α-quartz SiO₂(0001) with 9.7 nm⁻² of geminal silanols and 4.2 nm⁻² of added HCl, recoil ejection of Cl from the surface, kick along the outward normal to the Cl atom, which has no covalent bonds to the surface and lies 1.03 Å below the highest atom, 1.44 nm² cell at 0 K, one trajectory after a recoil of 2.07 eV, the departing fragment being the kicked atoms with any ligands that hung on them, less any that have broken away by r²SCAN molecular dynamics (remark: may be off, as the trajectory didn't conserve energy well) → normal kinetic energy of the departing fragment at 16.3 fs 1.79 eV, normal kinetic energy of the departing fragment at 32.8 fs 1.44 eV, normal kinetic energy of the departing fragment at 52.3 fs 1.14 eV, normal kinetic energy of the departing fragment at 73.3 fs 0.81 eV, normal kinetic energy of the departing fragment at 98.8 fs 0.67 eV, normal kinetic energy of the departing fragment at 125.8 fs 0.56 eV